With r²SCAN, we obtain for CaScCu$_{2}$Ga$_{2}$ (No. 164) a density of states within about 0.2 eV of the Fermi energy of 0.427 states/eV per atom, a direction-averaged Drude plasma frequency of 4.458 eV, an ab-plane unscreened plasma frequency of 4.767 eV, a c-axis unscreened plasma energy of 3.767 eV, a direction-averaged ρλ of 15.92 10⁻¹⁶ Ω m² and a basal-plane ρλ of 14.42 10⁻¹⁶ Ω m².